As₄Ca₄CdI₄Mg₃ in P-3m1 by HSE06 => volume 31.4 Å³/atom
PbYAuO5 in P4212, no spin by r2SCAN+rVV10 => volume 12.6 Å³/atom
Al₂GaMoTe₆ in P1 by r2SCAN+rVV10 => volume 29.7 Å³/atom
Cu₃SiTe in P2₁3 by r2SCAN+rVV10 => volume 17.3 Å³/atom
Al₆Na₃Ni₇O₂₄ in Amm2 by r2SCAN => volume 10.9 Å³/atom
Hf₅Nb₃ in Pmmn by r2SCAN => volume 20.8 Å³/atom
TaMoMn4Al2 in P4/mmm by PBEsol => volume 12.7 Å³/atom
Bi₃GdO₆ in Pa-3 by r2SCAN+rVV10 => volume 17.1 Å³/atom
AlHf₆P₂ in Fddd by r2SCAN+rVV10 => volume 18.3 Å³/atom
Mg₃O₅Zr in P-1 by r2SCAN => volume 10.7 Å³/atom
F₄FeLi₂ in Cmmm by r2SCAN+U => volume 9.6 Å³/atom
CrISe in I4₁md by r2SCAN+rVV10 => volume 25.9 Å³/atom
Ti6V6N11 in C2/m by r2SCAN => volume 9.4 Å³/atom
Mn₆NbW in P3m1 by r2SCAN => volume 14.0 Å³/atom
Li2Fe3N3 in Cmcm by r2SCAN => volume 9.9 Å³/atom
BeCu₂HgO₅ in P-4m2 by r2SCAN+rVV10 => volume 11.3 Å³/atom
FeLi₂O₄Sn in I-4m2 by r2SCAN+U => volume 10.0 Å³/atom
GaSi₂ in P-3m1 by r2SCAN => volume 18.0 Å³/atom
La₂O₅Sn₂ in P-1 by r2SCAN+rVV10 => volume 18.3 Å³/atom
BiNi₂O₆Ti in R3 by r2SCAN+U+rVV10 => volume 11.1 Å³/atom
TaGe9 in Cmcm by r2SCAN => volume 20.9 Å³/atom
Cu₂NiS₆W in P2/c by r2SCAN+rVV10 => volume 16.7 Å³/atom
Pd₆Sc₅Te₁₈ in C2/m, ISPIN = 1 by r2SCAN+rVV10 => volume 26.6 Å³/atom
AgAuO2H2 in P1 by r2SCAN+rVV10 => volume 11.6 Å³/atom
NiPd2F6 in P42/mnm by r2SCAN+U => volume 13.1 Å³/atom
As₂BaCaPt in C2/m by r2SCAN => volume 25.7 Å³/atom
Al3O4 in P1 by r2SCAN => volume 9.5 Å³/atom
AuMnNbSiSn in P2₁/m by r2SCAN => volume 17.4 Å³/atom
PdHf2O5 in P-1, no spin by r2SCAN => volume 11.8 Å³/atom
AlCu₂FeTe₄ in P-4m2 by r2SCAN+rVV10 => volume 26.5 Å³/atom
AgAl₂CuSe₄ in I-42m by HSE06 => volume 23.3 Å³/atom
Ba₄FeNbO₈ in P2₁/c by r2SCAN+U => volume 16.9 Å³/atom